Calculations on NaAlS2 in R-3m with DFT-HSE06 yield a volume of 21 Å³ per atom.